LDA on r2SCAN+rVV10 geometries gives a freestanding (-111)-oriented monoclinic Hf<sub>0.5</sub>Zr<sub>0.5</sub>O<sub>2</sub> (P21/c) thin film with a thickness of 5 cation layers (6 H<sub>2</sub>O adsorbed on each side of the slab per 44 Å² cell, alternating Hf and Zr cation planes) (remark: not checked against measurements) a ΔE vs. bulk m-phase (P21/c) and free H<sub>2</sub>O at 0 K of -436.1 meV per cation.